DFT results

| crystal | space group | method | remark | result |
|---|---|---|---|---|
| Mg₂ErNa | Fm3̄m, No. 225 | r²SCAN | 4f moments left out | net spin moment 0.0 Bohr magnetons per atom |
| SbNH₂S | Immm, No. 71 | r²SCAN with independent particles and optB86b-vdW's gap | - | ion-clamped dielectric constant within the independent-particle approximation (IPA) 24.50; spread in the absorption edge across light polarizations 1.59 eV |
| CuAu-type GaCuTe₂ | - | r²SCAN+rVV10 | - | net spin moment 0.0 Bohr magnetons per atom |
| WTaS₄ | Pmm2, No. 25 | rev-vdW-DF2 | - | volume per atom 20 Å^3/atom |